First-principles data

Calculations on an O atom (neighbours Ga at 1.83 Å (which has 4 O), Zn at 1.88 Å (4 O), Zn at 2.02 Å (4 O)) in amorphous InGaZnO4 (cooled at 3 K/ps) (defect-free, quenched sample 7, 1 eV broadening, energy scale calibrated to ZnO's measured peak) with r²SCAN with a full core hole (remark: not checked against measurements; a learned potential made the glass) yield an O K-edge σ$_{abs}$ at peak 1 of 3 of 1.17 Mb, an O K-edge XANES peak height (absolute cross section, 2nd of 3 peaks) of 0.91 Mb and an O K-edge absorption cross section at the 3rd of 3 peaks of 0.54 Mb.